compound & functional & remark & binding energy of the free neutral atom to the sheet (positive if bound) [eV] \\
\hline
single Mn atom adsorbed on a suspended 2H-MoS₂ monolayer & HSE06 hybrid DFT & not checked against measurements & 0.43 \\